rev-vdW-DF2 predicts that CH3 adsorbed on Si-terminated tetragonal WSi2(112) precovered with 4.8 CH per nm² (1.24 nm² cell) (remark: the surface itself rearranges) has a shortest C–Si bond length between adsorbate and surface of 1.90 angstrom and a C-H bond length of the adsorbed species of 1.10 angstrom.
rev-vdW-DF2 gives Zr(CH3O)(MeCp)2(CH3) adsorbed on Si-terminated ZrSi2(021) (axes c < a < b) a shortest C–Si bond length between adsorbate and surface of 1.98 angstrom, a shortest C–Zr bond length between adsorbate and surface of 2.82 angstrom, a shortest H–Zr bond length between adsorbate and surface of 2.33 angstrom, a maximum Zr-C bond length within the adsorbate of 2.59 angstrom, a r_max(C–C), adsorbate-internal bonds of 1.50 angstrom and a Zr-O bond length of the adsorbed species of 1.92 angstrom.
rev-vdW-DF2 predicts that adsorbed CH3N(CH2)CH2CH2N(CH3)CH3 on Co/Si-terminated CoSi2(110) has a shortest C–Si bond length between adsorbate and surface of 1.93 angstrom, a shortest N–Si bond length between adsorbate and surface of 2.16 angstrom, a maximum C-N bond length within the adsorbate of 1.49 angstrom and a C–C bond length in the adsorbate of 1.52 angstrom.
rev-vdW-DF2 gives the CHCHCHC–MoSi2(110) adsorption system (tetragonal substrate, molybdenum/silicon surface termination) a shortest C–Si bond length between adsorbate and surface of 1.84 angstrom, a shortest C–Mo bond length between adsorbate and surface of 2.37 angstrom, a r_max(C–C), adsorbate-internal bonds of 1.45 angstrom and a maximum C-H bond length within the adsorbate of 1.10 angstrom.